[r2SCAN+rVV10] clean (2×2)-reconstructed GaN(000-1) with gallium adatoms, reaction NH2N(CH3)2(g) → NH2* + N(CH3)2* (dissociative adsorption; NH2 goes to the N rest atom and N(CH3)2 to the Ga adatom) at an adatom and the nearest rest atom (bare Ga and bare N), 1.05 nm² slab cell: Bader charge of reacting Ga (TS) = 1.64 e
[HSE06 ΔSCF on r2SCAN+rVV10 geometries] bare zinc-blende ZnS(110), surface Zn atom (bonded to 3 S, and to Cl of the adsorbate; 2.2 Å below the adsorbate-free surface's top heavy atom) beside reacted SiCl4 (split into Cl3Si (on S and Zn) and Cl (on Zn)), surface coverage 0.82 nm⁻² (remark: its lab check passed, but had no case like this; its calibration, in a metal, may not carry over; other products may be lower): Zn 2p3/2 core ionization energy (relative to the vacuum level of the surface with no adsorbate, calibrated using one experimental peak) = 1027.66 eV
[PBEsol + transition-state theory with r2SCAN vibrations] Mo1 Si2 (I4/mmm), silicon self-interstitial (remark: the same calculation in r2SCAN missed its lab check on diffusion in compounds; a lower path may exist): log10(D_defect,c / cm² s⁻¹) at 300 °C = -23.8
[r2SCAN] amorphous In-Ga-Zn oxide (In:Ga:Zn = 2:1:1), O atom (bonded to 1 In and 2 Ga; 2.60 Å from the defect) at an O vacancy with one H 3.7 Å away (charge -1; as H on metal; the missing O was bonded to 1 In, 1 Ga and 1 Zn; the metals nearest to the vacant site are In at 2.2 Å, In at 2.6 Å, Ga at 3.3 Å, Zn at 3.6 Å and Ga at 3.8 Å) (remark: not checked against measurements; a learned potential made the glass; it may ionize in a larger cell; metals trap two of the electrons, and in HSE06 such forms are almost never as stable as charge +1; includes a lasting rearrangement of the glass; without the cell's charged background, about 0.2 eV higher per unit of positive charge; with the core hole its sign may differ): O 1s XPS binding energy shift (initial-state approximation) referenced to the mean of all O sites in the defect-free film = -0.37 eV, ΔEB(O 1s, initial state) with respect to the same site in the defect-free cell = -0.67 eV
[RPBE on r2SCAN geometries] dimerized Si(100) (2×1) with a single H chemisorbed on every dimer atom, one impact of a neutral 25 eV Kr atom, vertical incidence, aimed 0.1 Å from the highest Si, line passing 0.58 Å from an H at z = +1.4 Å and 0.10 Å from an Si at z = 0 (z up from the top), slab 0 K, at the projectile's peak force (remark: not checked against measurements; one trajectory, not a mean): potential energy referenced to the undisturbed surface and a distant projectile = 9.17 eV
[LAK on r2SCAN geometries] amorphous ternary oxide containing gallium and zinc in a mole ratio of 1 to 1, O atom (bonded to 1 Ga and 2 Zn; 3.34 Å from the defect) at an O vacancy (charge +2; the missing O was bonded to 4 Zn; nearest metals Zn at 2.3 Å, Zn at 2.5 Å, Zn at 2.7 Å, Zn at 2.7 Å and Ga at 3.3 Å) (remark: such values missed their lab check; a learned potential made the glass): ¹⁷O NMR quadrupolar coupling parameter C_Q = 5.13 MHz
[transition-state theory on rev-vdW-DF2 with r2SCAN+rVV10's prefactor] isolated Pt adatom on the clean, W-terminated WC(0001) surface (remark: the same calculation in r2SCAN+rVV10 missed its lab check on barriers): Γ_hop per path in the easiest direction at 25 °C = 28 s⁻¹, Γ_hop per path in the easiest direction at 100 °C = 4400 s⁻¹, Γ_hop per path in the easiest direction at 250 °C = 1.4e+06 s⁻¹, Γ_hop per path in the easiest direction at 400 °C = 3.4e+07 s⁻¹
[G0W0@ωB97X-D3(BJ)//ωB97X-D3(BJ)] gaseous Ru(CO)3(PF3), name: tricarbonyl(trifluorophosphine)ruthenium (remark: not checked against measurements): ionization energy of occupied level 13, counted from the highest, degenerate levels grouped = 16.9 eV, ionization energy of occupied level 14, counted from the highest, degenerate levels grouped = 17.1 eV, ionization energy of occupied level 15, counted from the highest, degenerate levels grouped = 18.4 eV, ionization energy of occupied level 16, counted from the highest, degenerate levels grouped = 18.9 eV, ionization energy of occupied level 17, counted from the highest, degenerate levels grouped = 19.2 eV, ionization energy of occupied level 18, counted from the highest, degenerate levels grouped = 19.4 eV
[PBEsol] Mn atom at the [1-210]-axis symmetric tilt grain boundary on the (20-21) plane of hcp Ru, Γ = 1/0.72 atoms/nm² (remark: only its sign in r2SCAN was checked against measurements): Δ(2γ_int) per solute atom in the Rice-Wang model, solute at its most stable site on either fracture surface (negative = embrittling) = -0.24 eV
[r2SCAN] TiAlN2 (I41/amd), C migration by the interstitial mechanism, at rest C takes a site of N and pushes that atom out, at the highest saddle for diffusion within the (001) plane, C next to 2 Al and 2 N and 4 Ti: minimum C-Al distance = 1.84 Å, minimum C-N distance = 1.86 Å, minimum C-Ti distance = 2.37 Å, distance between the C atom and the closest N site of the perfect lattice = 1.40 Å, jump length of C = 1.84 Å
[binary-encounter-Bethe (BEB) theory on Hartree-Fock orbitals with an ωB97M-V threshold] gaseous MoCl2Br3, name: tribromodichloromolybdenum (remark: not checked against measurements; its ionization threshold is unsure): σ_ion (total, electron impact, 10 eV) = 0.0554 Å², σ_ion (total, electron impact, 12 eV) = 0.588 Å²
[harmonic transition-state theory on r2SCAN+rVV10//rev-vdW-DF2] reaction Al(N(CH3)2)F2* → Al(N(CH3)2)F* + F* on Al-terminated D023-ZrAl3(110) (remark: the same calculation in rev-vdW-DF2 missed its lab check on barriers): log10(kf/s⁻¹) at 200 °C = 7.2, log10(kf/s⁻¹) at 300 °C = 8.2, log10(kf/s⁻¹) at 400 °C = 9.0, log10(k_rev/s⁻¹) at 300 °C, per site at unit coverages = 10.5, log10 of the reaction probability per incident gas molecule at 300 °C = 0.0
[LAK on r2SCAN geometries] amorphous ternary oxide containing indium and zinc in a mole ratio of 2 to 1, In atom (bonded to 6 O; 3.96 Å from the defect) at an O vacancy (charge +2; the missing O was bonded to 4 In; nearest metals In at 2.4 Å, In at 2.5 Å, In at 2.5 Å, In at 2.7 Å and Zn at 3.5 Å) (remark: such values missed their lab check, which had only other elements; a learned potential made the glass): QCC C_Q for In-115 = 93 MHz
[ωB97M-V//ωB97X-D3(BJ)] reaction GeCl4(g) + Si2Cl6(g) → GeCl3SiCl3(g) + SiCl4(g) (remark: not checked against measurements): activation enthalpy at 298 K relative to the separated reactants on the singlet surface = 297.9 kJ mol⁻¹
[r2SCAN] Cu (Fm-3m), substitutional-interstitial Ag-B pair (Ag on the Cu site), 108-site supercell, pair separation 4.07 Å, 1 common host neighbor, B coordinated by 6 Cu: minimum B-Cu distance = 1.93 Å
[r2SCAN] oxygen vacancy (V_O) in the vicinity of the β-Ga2O3(-201)/amorphous SiO2 interface, 1.0 Å into the β-Ga2O3 from interface 1, at a site bonded to 3 Ga + 1 Si (remark: one site in one model; a metastable level in HSE06; the same calculation in HSE06 missed its lab check): (+1/0) CTL referenced to the VBM of β-Ga2O3 = 2.55 eV
[r2SCAN] B2 Nb1 (P6/mmm), zinc diffusing by the vacancy mechanism, on the Nb sublattice, in a pair with one Nb vacancy (remark: not checked against measurements; the ideal crystal is unstable in this method; an upper bound; activation energies built on it missed their lab check): Em in the (001) plane = 5.25 eV, maximum saddle-point energy of the dopant-moving jumps, with the lowest dopant–vacancy pair as zero = 0.08 eV
[a collision-limit estimate on r2SCAN-D4//PBE0-D3(BJ)] gas-phase reaction Pt(PF3)3 → Pt(PF3)2 + PF3 (remark: not checked against measurements): upper-bound log10 k(p→∞) at 200 °C, with k in s⁻¹ = 3.4, upper-bound log10 k(p→∞) at 300 °C, with k in s⁻¹ = 6.1, upper-bound log10 k(p→∞) at 400 °C, with k in s⁻¹ = 8.0
[r2SCAN+rVV10] β-Si3N4(0001) with NH2 and NH coverages of 6.0 and 6.0 nm⁻², band of the N-H stretch of hydrogen-bonded NH2 bonded to Hf and Si (the higher in wavenumber of 2 such; one mode per cell) at the reacting site before the step N-H* + N-Hf(NH2)3* → (N)2Hf(NH2)2* + NH3 (earlier: HfCl4 binds at N-H and loses Cl as HCl, then NH3 replaces the grafted group's Cl with NH2, releasing HCl (three times)), lateral cell size 1.5 nm² (remark: such values missed their lab check in r2SCAN+rVV10; rough for a hydrogen-bonded group): anharmonic vibrational frequency in the Morse approximation = 3198 cm^-1
[r2SCAN] diffusion of the pair of substitutional Cu and a vacancy on Rh sites along the Σ5 (310)[001] symmetric tilt grain boundary in CsCl-type RhAl (remark: not checked against measurements): segregation energy referenced to the identical defect in bulk RhAl (negative values favor segregation) = -1.36 eV
[r2SCAN+rVV10//rev-vdW-DF2] reaction Rh(MeCp)(chd)* + O* → Rh(cyclo[CH2CHCHCHCHCH])(MeCp)* + OH* on Rh(211) precovered with 7.9 O per nm², 1.78 nm² cell, chd: 1,3-cyclohexadiene (remark: the same calculation in rev-vdW-DF2 missed its lab check on clean surfaces' barriers; the layer rearranges into a higher form than its reference, and a lower one may exist; the slab's lower magnetic state isn't used; it binds differently on the clean surface; the clean surface's cell may differ in width): ΔΔE_TS (covered − clean, each vs. gas phase) = 2.46 eV
[rev-vdW-DF2] a-SiO2 surface at a coverage of 4.1 OH/nm², band of the antisymmetric deformation of CH3 bonded to C (mixed with the scissor of CH2 bonded to C and N; 3 modes per cell) at the reacting site after the step (O)2Hf(NEtMe)2* + H2O → (O)2Hf(NEtMe)(OH)* + HNEtMe (earlier: Hf(NEtMe)4 binds at O-H and loses NEtMe as HNEtMe, then the grafted group loses NEtMe as HNEtMe to another O-H), lateral cell size 1.5 nm² (remark: such values missed their lab check in r2SCAN+rVV10; one small patch, and a learned potential made the glass; the product may have lower forms): harmonic vibrational frequency (intensity-weighted average) = 1438 cm^-1
[rev-vdW-DF2] decomposition of Si2H6* into SiH3SiH2* and H* over Si-terminated C54 TiSi2(111) with CH3 preadsorbed at 10.3 × 10¹⁴ cm⁻², simulation cell of 1.36 nm² in the surface plane (remark: this method missed its lab check on clean surfaces' barriers; the surface itself rearranges; the layer rearranges into a lower form than its reference; an adsorbed state may be short-lived; the layer has a lower arrangement that the search missed; counts from the reactant's rearranged layer; may include a further rebuilding of the surface; the barrier may be too low, as DFT didn't follow the whole path): activation barrier relative to the adsorbed reactant = 2.35 eV
[binary-encounter-Bethe (BEB) theory on G0W0 levels//ωB97X-D3(BJ)] gaseous SiHFI, name: fluoroiodosilyl radical (remark: not checked against measurements): σ_ion (total, electron impact, 10 eV) = 0.112 Å², σ_ion (total, electron impact, 12 eV) = 0.840 Å², σ_ion (total, electron impact, 15 eV) = 2.36 Å², σ_ion (total, electron impact, 20 eV) = 4.63 Å², σ_ion (total, electron impact, 30 eV) = 7.60 Å², σ_ion (total, electron impact, 50 eV) = 9.54 Å²